Computed values

wurtzite-derived Mg2PN3 by AFQMC on cohesion (against r2SCAN) → AFQMC correction to the cohesive energy 0.00 eV atom⁻¹
tetragonal CaSr4O5 (space group I4/m) by AFQMC on cohesion (against r2SCAN) → AFQMC correction to the cohesive energy -0.09 eV atom⁻¹
theta-alumina by AFQMC on cohesion (against r2SCAN) → AFQMC correction to the cohesive energy -0.01 eV atom⁻¹
β-SnSe (space group Cmcm) by AFQMC on cohesion (against r2SCAN+rVV10) → AFQMC correction to the cohesive energy -0.05 eV atom⁻¹
Be8SiC5 (space group I-4m2) by AFQMC on cohesion (against r2SCAN) → AFQMC correction to the cohesive energy -0.16 eV atom⁻¹
monoclinic ZrSc4O2N4 (space group C2/m) by AFQMC on cohesion (against r2SCAN) → AFQMC correction to the cohesive energy -0.02 eV atom⁻¹
monoclinic MgMo2O7 (magnesium dimolybdate) (space group C2) by AFQMC on cohesion (against r2SCAN) → AFQMC correction to the cohesive energy -0.03 eV atom⁻¹
monoclinic zirconia (space group P2_1/c) by AFQMC on cohesion (against r2SCAN) → AFQMC correction to the cohesive energy 0.14 eV atom⁻¹
chalcopyrite BeCN2 (space group I-42d) by AFQMC on cohesion (against r2SCAN) → AFQMC correction to the cohesive energy -0.03 eV atom⁻¹
Be3AlN3 (space group P63/mmc) by AFQMC on cohesion (against r2SCAN) → AFQMC correction to the cohesive energy -0.07 eV atom⁻¹
trigonal MoWBeZnN4 (space group P3m1) by AFQMC on cohesion (against r2SCAN) → AFQMC correction to the cohesive energy 0.21 eV atom⁻¹